ordered Sn₂.₂₅Si₀.₇₅O₄ (#21) by r2SCAN+rVV10 (remark: doubtful) => directional harmonic mean hole mass ⟨1/mh*⟩⁻¹ 1.669 m_0
InAl₅N₆ (indium aluminum nitride) (#8), (100) in-plane biaxial strain of +2.4%, no out-of-plane cell relaxation by r2SCAN meta-GGA (remark: doubtful) => directional harmonic mean hole mass ⟨1/mh*⟩⁻¹ 1.052 m_0
ScNbO₄ (scandium niobium oxide) (#65) by DFT (PBE) => directional harmonic mean hole mass ⟨1/mh*⟩⁻¹ 2.175 m_0
HfGeZr₂S₈ (#21) by DFT (PBE) (remark: doubtful) => directional harmonic mean hole mass ⟨1/mh*⟩⁻¹ 0.908 m_0